First-principles data

Task: estimate the r²SCAN with a full core hole result for an O atom (of a hydroxyl; neighbours Ga at 1.88 Å (which has 4 O), Zn at 2.10 Å (5 O), Zn at 2.23 Å (5 O); H at 0.973 Å; 0.97 Å from the defect) at interstitial H (charge +1; as a hydroxyl; nearest metals Ga at 2.4 Å, Zn at 2.5 Å, Zn at 2.7 Å, Zn at 2.8 Å and Ga at 2.9 Å) in a-InGaZnO₄ (broadened by 1 eV, energy scale aligned to the experimental peak of ZnO) (remark: not checked against measurements; a learned potential made the glass; includes a lasting rearrangement of the glass).
Answer: O K-edge XANES peak height (absolute cross section, peak 1 of 2) 1.95 Mb and cross section at the 2nd of 2 maxima in the O K-edge NEXAFS 0.66 Mb